First-principles data

KNaLi<sub>2</sub>Be<sub>4</sub>P<sub>4</sub> (C2/m, #12) by HSE06 -> density 1.997 g/cm³, mean distance to the nearest neighbour 2.390 Å, lattice constant a 18.04 Å, lattice constant b 3.659 Å, lattice constant c 6.348 Å, β of the conventional cell 110.5 °